DFT results

BaZnSbTe4 (Pm, monoclinic) by DFT (r2SCAN) → formation enthalpy -0.78 eV atom⁻¹
ScMnInBi3 (P-3m1) by r²SCAN+rVV10 → V/N 28.4 A^3/atom
NiGe6 (P-3m1, trigonal) by DFT (r2SCAN) → V/N 20.4 A^3/atom
LuAl3O6 (P21/c, monoclinic) by r²SCAN+rVV10 → total magnetic moment per atom 0.00 μ_B/atom